First-principles data

According to r2SCAN+rVV10, the ligand transfer F* + CH3OH → OCH3* + HF, which hands OCH3 to a top Si atom (originally bonded to 3 O and 1 F) on α-cristobalite SiO2(101) at a surface fluorine density of 4.9 nm⁻² (1.63 nm² surface cell) has a q_TS(Si) of the reacting atom (Bader) of 3.36 e, a q_TS(F) of the reacting atom (Bader) of -0.80 e, a q_TS(H) of the reacting atom (Bader) of 0.68 e and a q_TS(O) of the reacting atom (Bader) of -1.36 e. According to r2SCAN+rVV10, the reaction N-Si(SiCl3)Cl2* + NH2 → N-Si(SiCl3)Cl(NH2)* + Cl (ligand's substitution by a radical; following N-H* + Si2Cl6 → N-Si(SiCl3)Cl2* + HCl; the grafted Si is bonded to one NH of the surface; SiCl3 = trichlorosilyl) on β-Si3N4(0001) with respective NH2 and NH surface densities of 6.0 and 6.0 nm⁻² (1.50 nm² supercell) (remark: charges from the smooth valence density) has an effective Bader charge at the TS geometry of the Si atom taking part in the reaction of 2.51 e, an effective Bader charge at the TS geometry of the Cl atom taking part in the reaction of -0.75 e and an effective Bader charge at the TS geometry of the N atom taking part in the reaction of -0.94 e.